[TASK] V_O near the a-SiO₂/a-InGaZnO₄ interface, 0.1 Å into the a-SiO₂ from interface 2 (remark: one site in one model; a metastable level in HSE06; a nearby site is lower; a lower state of another sort isn't counted; the same calculation in HSE06 missed its lab check): (+2/+1) charge transition level above the a-InGaZnO₄ VBM = 1.83 eV